Computed values

formula	symmetry	case	functional	result
Zr2Si3Se	Cmcm	-	r2SCAN	area-weighted mean surface energy from the Wulff construction 0.50 J/m^2; area fraction of the dominant facet family in the Wulff shape 77 %; flatness of the minimum-surface-energy crystal shape 6.37; crystal elongation from the Wulff construction 1.07; sphericity Ψ of the equilibrium particle shape 0.54; formation energy E_f of 5 nm NPs -0.806 eV per atom
Zr2Se3S3	Pm	(0 0 1)-oriented surface	r2SCAN	specific surface energy 0.04 J/m^2
Sr2Ga2O5	P2_1/c	-	derived from HSE06, and from the study of self-trapping (r2SCAN, with the carrier's self-interaction removed), with any spin-orbit correction	calculated Eg (incl. any SOC shift) − STH level depth 2.20 eV
La3Pd4Zn7	C2/m	-	r2SCAN	ρ_calc 8.06 g/cm^3; ΔE vs. competing phases 19 meV/atom; cohesive energy 3.36 eV per atom; density of states at the Fermi energy 0.52 per eV per atom
BaPt4Al4	P4/nmm	-	r2SCAN	total magnetic moment per atom 0.00 μB/atom
Sr4ThCO4	I4/mmm	(0 0 1)-oriented surface	r2SCAN+rVV10	specific surface energy 0.61 J/m^2
Sc3Hf4N8	C2/m	(0 1 0)-oriented surface	r2SCAN	specific surface energy 1.38 J/m^2
HfNi3	I4/mmm	-	r2SCAN	bulk modulus B 196 GPa